Simulation summary

When initially bare rutile SnO2(110), after replacing 7.0 O per nm² by 2 Br each (1.29 nm² cell) is calculated with r2SCAN+rVV10 (remark: a rebuilt layer, which a real surface needn't reach; sensitive to the slab's thickness), the pre-modification mean Bader charge of surface Sn that becomes bonded to 1 added Br is 2.56 e, the mean net atomic charge (Bader) after modification, surface Sn with 1 added Br neighbours is 2.43 e, the ⟨d(Sn–O)⟩ of the intact back bonds before modification for surface Sn bonded to 1 of the added Br atoms is 2.063 Å and the mean Sn–O back-bond length after modification, intact back bonds of surface Sn bonded to 1 added Br is 2.030 Å.
When α-cristobalite SiO2(101) in reconstructed form, with surface NH2, after adsorption of 3.7 HCl per nm² (A = 1.63 nm² per surface cell) is calculated with r2SCAN+rVV10 (remark: the surface is metastable, as it has a lower form), the pre-modification mean Bader charge of surface Si that becomes bonded to 1 added Cl is 3.33 e, the mean net atomic charge (Bader) after modification, surface Si with 1 added Cl neighbours is 3.30 e, the ⟨d(Si–O)⟩ of the intact back bonds before modification for surface Si bonded to 1 of the added Cl atoms is 1.623 Å and the mean Si–O back-bond length after modification, intact back bonds of surface Si bonded to 1 added Cl is 1.607 Å.
We ran r2SCAN+rVV10 on a Cu2O(111) slab with 14.5 HCl per nm² adsorbed on its originally bare surface (A = 1.24 nm² per surface cell) (remark: a rebuilt layer, which a real surface needn't reach) and found that its pre-modification mean Bader charge of surface Cu that becomes bonded to 1 added Cl is 0.46 e, its mean net atomic charge (Bader) after modification, surface Cu with 1 added Cl neighbours is 0.58 e, its mean length of the intact back bonds to Cu, O before the modification (surface Cu bonded to 1 Cl of the added atoms) is 2.545 Å and its mean length of the intact back bonds to Cu, O after the modification (surface Cu bonded to 1 Cl of the added atoms) is 2.641 Å.
When initially clean Rh(100) after adsorption of 13.9 H atoms per nm² (A = 1.15 nm² per surface cell) is calculated with r2SCAN+rVV10 (remark: its electronic state is in doubt; r2SCAN+rVV10's magnetism here may be an artefact), the pre-modification mean Bader charge of surface Rh that becomes bonded to 2 added H is -0.04 e, the mean net atomic charge (Bader) after modification, surface Rh with 2 added H neighbours is 0.13 e, the d_bb(Rh–Rh), mean over intact back bonds, before modification, surface Rh bonded to 2 added H is 2.650 Å and the mean d(Rh–Rh) of intact back bonds, post-modification, surface Rh with 2 added H is 2.663 Å.
When a (2×2) fcc-hollow O adlayer (0.25 ML) on Ir(111) with a further 23.6 F per nm² adsorbed (A = 1.02 nm² per surface cell) is calculated with r2SCAN+rVV10 (remark: a rebuilt layer, which a real surface needn't reach), the ⟨q_Bader⟩ before modification, lifted surface Ir bonded to 4 added F is 0.23 e, the final mean Bader charge on lifted surface Ir with 4 bonds to added F is 2.29 e, the mean intact Ir–O back-bond length prior to modification for a raised surface Ir atom that binds 4 added F is 2.023 Å and the average length of the intact Ir–O back bonds after surface modification (lifted surface Ir bonded to 4 added F) is 1.867 Å.
We ran r2SCAN+rVV10 on initially bare tetragonal SrTiO3(001), SrO-ended, after adsorbing 7.4 HCl per nm² (1.21 nm² cell) (remark: a rebuilt layer, which a real surface needn't reach) and found that its pre-modification mean Bader charge of surface Ti that becomes bonded to 1 added Cl is 2.32 e, its mean net atomic charge (Bader) after modification, surface Ti with 1 added Cl neighbours is 2.28 e, its ⟨d(Ti–O)⟩ of the intact back bonds before modification for surface Ti bonded to 1 of the added Cl atoms is 1.957 Å and its mean Ti–O back-bond length after modification, intact back bonds of surface Ti bonded to 1 added Cl is 1.910 Å.
When initially clean Co(0001) after adsorption of 4.8 Cl atoms per nm² (A = 0.63 nm² per surface cell) is calculated with r2SCAN+rVV10, the pre-modification mean Bader charge of surface Co that becomes bonded to 1 added Cl is -0.02 e, the mean net atomic charge (Bader) after modification, surface Co with 1 added Cl neighbours is 0.15 e, the d_bb(Co–Co), mean over intact back bonds, before modification, surface Co bonded to 1 added Cl is 2.442 Å and the mean d(Co–Co) of intact back bonds, post-modification, surface Co with 1 added Cl is 2.455 Å.
We ran r2SCAN+rVV10 on initially bare monoclinic WO3(001), after replacing 2.8 O per nm² by 2 F each (1.08 nm² cell) and found that its pre-modification mean Bader charge of surface W that becomes bonded to 1 added F is 3.13 e, its mean net atomic charge (Bader) after modification, surface W with 1 added F neighbours is 3.22 e, its ⟨d(W–O)⟩ of the intact back bonds before modification for surface W bonded to 1 of the added F atoms is 1.918 Å and its mean W–O back-bond length after modification, intact back bonds of surface W bonded to 1 added F is 1.906 Å.
We ran r2SCAN+rVV10 on HF-dosed β-Si3N4(0001) with 6.0 nm⁻² OH and 6.0 nm⁻² NH, at HF coverage 4.0 nm⁻² (A = 1.50 nm² per surface cell) (remark: a rebuilt layer, which a real surface needn't reach; the starting surface has a lower form) and found that its pre-modification mean Bader charge of surface Si that becomes bonded to 1 added F is 3.23 e, its mean net atomic charge (Bader) after modification, surface Si with 1 added F neighbours is 3.29 e, its ⟨d(Si–N)⟩ of the intact back bonds before modification for surface Si bonded to 1 of the added F atoms is 1.735 Å and its mean Si–N back-bond length after modification, intact back bonds of surface Si bonded to 1 added F is 1.718 Å.
When initially clean Ru(10-10) after adsorption of 13.1 I atoms per nm² (A = 0.92 nm² per surface cell) is calculated with r2SCAN+rVV10 (remark: a rebuilt layer, which a real surface needn't reach; its electronic state is in doubt; r2SCAN+rVV10's magnetism here may be an artefact), the ⟨q_Bader⟩ before modification, lifted surface Ru bonded to 5 added I is -0.04 e and the final mean Bader charge on lifted surface Ru with 5 bonds to added I is 0.61 e.
We ran r2SCAN+rVV10 on initially clean Nb(110) after adsorption of 4.3 H atoms per nm² (A = 0.92 nm² per surface cell) and found that its pre-modification mean Bader charge of surface Nb that becomes bonded to 1 added H is -0.10 e, its mean net atomic charge (Bader) after modification, surface Nb with 1 added H neighbours is 0.11 e, its d_bb(Nb–Nb), mean over intact back bonds, before modification, surface Nb bonded to 1 added H is 2.827 Å and its mean d(Nb–Nb) of intact back bonds, post-modification, surface Nb with 1 added H is 2.834 Å.
We ran r2SCAN+rVV10 on a rearranged configuration of clean monoclinic HfO2(001) after HBr adsorption at 11.4 molecules/nm² (A = 1.05 nm² per surface cell) (remark: a rebuilt layer, which a real surface needn't reach) and found that its ⟨q_Bader⟩ before modification, lifted surface O bonded to 2 added H is -1.25 e, its final mean Bader charge on lifted surface O with 2 bonds to added H is -1.26 e, its mean intact O–Hf back-bond length prior to modification for a raised surface O atom that binds 2 added H is 1.923 Å and its average length of the intact O–Hf back bonds after surface modification (lifted surface O bonded to 2 added H) is 2.190 Å.
When C54-TiSi2(001), restructured from the clean surface, after adsorbing 11.5 S per nm² (A = 1.57 nm² per surface cell) is calculated with r2SCAN+rVV10 (remark: a rebuilt layer, which a real surface needn't reach), the pre-modification mean Bader charge of surface Ti that becomes bonded to 3 added S is 1.25 e, the mean net atomic charge (Bader) after modification, surface Ti with 3 added S neighbours is 1.44 e, the ⟨d⟩ before modification (intact back bonds to Si and Ti, surface Ti receiving 3 added S) is 2.630 Å and the mean bond distance ⟨r⟩ after surface treatment for the surviving backbonds to Si and Ti of a surface Ti atom with 3 newly attached S is 2.721 Å.
We ran r2SCAN+rVV10 on the AlN(0001) surface precovered with 3/4 ML NH2 and 1/4 ML NH3 atop Al, with 6.0 HCl per nm² then adsorbed (A = 1.00 nm² per surface cell) (remark: the polar slab has an unscreened field) and found that its pre-modification mean Bader charge of surface Al that becomes bonded to 1 added Cl is 2.50 e, its mean net atomic charge (Bader) after modification, surface Al with 1 added Cl neighbours is 2.49 e, its ⟨d(Al–N)⟩ of the intact back bonds before modification for surface Al bonded to 1 of the added Cl atoms is 1.882 Å and its mean Al–N back-bond length after modification, intact back bonds of surface Al bonded to 1 added Cl is 1.877 Å.
We ran r2SCAN+rVV10 on a rearranged form of bare monoclinic ZrO2(001), after adsorbing 16.8 HF per nm² (1.07 nm² cell) (remark: a rebuilt layer, which a real surface needn't reach) and found that its pre-modification mean Bader charge of surface Zr that becomes bonded to 3 added F is 2.62 e, its mean net atomic charge (Bader) after modification, surface Zr with 3 added F neighbours is 2.77 e, its ⟨d(Zr–O)⟩ of the intact back bonds before modification for surface Zr bonded to 3 of the added F atoms is 2.153 Å and its mean Zr–O back-bond length after modification, intact back bonds of surface Zr bonded to 3 added F is 2.154 Å.
When reconstructed fluorinated h-La2O3(0001) with F, after substitution of 1.7 O nm⁻² by 2 F apiece (A = 1.20 nm² per surface cell) is calculated with r2SCAN+rVV10, the pre-modification mean Bader charge of surface La that becomes bonded to 1 added F is 2.20 e, the mean net atomic charge (Bader) after modification, surface La with 1 added F neighbours is 2.22 e, the avg. length of intact La–F/La–O back bonds, before modification, surface La binding 1 added F is 2.450 Å and the average intact back-bond distance to F and O on the modified surface, for surface La coordinated by 1 added F is 2.441 Å.
When initially bare α-Al2O3(1-102), after replacing 6.6 O per nm² by S (A = 1.22 nm² per surface cell) is calculated with r2SCAN+rVV10 (remark: a rebuilt layer, which a real surface needn't reach), the pre-modification mean Bader charge of surface Al that becomes bonded to 1 added S is 2.58 e, the mean net atomic charge (Bader) after modification, surface Al with 1 added S neighbours is 2.54 e, the ⟨d(Al–O)⟩ of the intact back bonds before modification for surface Al bonded to 1 of the added S atoms is 1.895 Å and the mean Al–O back-bond length after modification, intact back bonds of surface Al bonded to 1 added S is 1.889 Å.
When the (000-1) face of 4H-SiC with one H on each top C atom, after adsorbing 2.0 HCl units per nm² (A = 0.98 nm² per surface cell) is calculated with r2SCAN+rVV10 (remark: a rebuilt layer, which a real surface needn't reach; on the hexagonally stacked one of this polytype's two terraces), the pre-modification mean Bader charge of surface Si that becomes bonded to 1 added Cl is 2.91 e, the mean net atomic charge (Bader) after modification, surface Si with 1 added Cl neighbours is 2.89 e, the ⟨d(Si–C)⟩ of the intact back bonds before modification for surface Si bonded to 1 of the added Cl atoms is 1.873 Å and the mean Si–C back-bond length after modification, intact back bonds of surface Si bonded to 1 added Cl is 1.887 Å.
We ran r2SCAN+rVV10 on initially bare GaN(10-10), after replacing 2 N by 3 O at 3.0 places per nm² (A = 0.99 nm² per surface cell) and found that its pre-modification mean Bader charge of surface Ga that becomes bonded to 2 added O is 1.62 e, its mean net atomic charge (Bader) after modification, surface Ga with 2 added O neighbours is 1.77 e, its ⟨d(Ga–N)⟩ of the intact back bonds before modification for surface Ga bonded to 2 of the added O atoms is 1.941 Å and its mean Ga–N back-bond length after modification, intact back bonds of surface Ga bonded to 2 added O is 1.970 Å.
We ran r2SCAN+rVV10 on (111)-oriented bixbyite Y2O3 hydroxylated to 3.1 bridging OH per nm² and then covered with 1.0 adsorbed HCl per nm² (A = 1.94 nm² per surface cell) (remark: a rebuilt layer, which a real surface needn't reach) and found that its pre-modification mean Bader charge of surface Y that becomes bonded to 1 added Cl is 2.21 e, its mean net atomic charge (Bader) after modification, surface Y with 1 added Cl neighbours is 2.22 e, its ⟨d(Y–O)⟩ of the intact back bonds before modification for surface Y bonded to 1 of the added Cl atoms is 2.322 Å and its mean Y–O back-bond length after modification, intact back bonds of surface Y bonded to 1 added Cl is 2.325 Å.
When initially bare NbN(100), after replacing 5.2 N per nm² by 3 F each (0.78 nm² cell) is calculated with r2SCAN+rVV10 (remark: a rebuilt layer, which a real surface needn't reach; the slab may be too thin), the ⟨q_Bader⟩ before modification, lifted surface Nb bonded to 5 added F is 1.81 e, the final mean Bader charge on lifted surface Nb with 5 bonds to added F is 2.88 e, the mean intact Nb–N back-bond length prior to modification for a raised surface Nb atom that binds 5 added F is 2.210 Å and the average length of the intact Nb–N back bonds after surface modification (lifted surface Nb bonded to 5 added F) is 2.015 Å.